Computed values

C₂H₆B₂F₂(11̄1) surface (P1̄); r²SCAN+D4; surface energy per unit area: 0.10 J/m2